formula	system	theory	remark	transition level below conduction band (+1/-1, between each charge's most stable site, counting only the hydride at -1) [eV]	transition level below conduction band (+1/-1, between each charge's most stable site) [eV]
interstitial H in amorphous InGaZnO4 of low density (4.75 g/cm³)	mean over samples	DD-PBE0	a learned potential made the glass; not checked against measurements	0.04	0.33